With r²SCAN, we obtain for a (110)-cut slab of CoAl (approximately 8 Å thick, with Ge on the outermost Al sites) a vacuum work function of 4.9 eV.